{"compound": "cubic Fr₄ClBr₃", "space_group": "#221", "system": "Se_Br, 1 in 12", "method": "r2SCAN meta-GGA", "net magnetic moment of the simulation cell (spin only) [μB]": 1, "maximum local spin moment [μB]": 0.862}
{"compound": "epsilon-FeSi", "space_group": "P213", "system": "Sn substituting for Fe, 12.5% Sn", "method": "AK13", "net magnetic moment of the simulation cell (spin only) [μB]": 2.05, "maximum local spin moment [μB]": 0.483}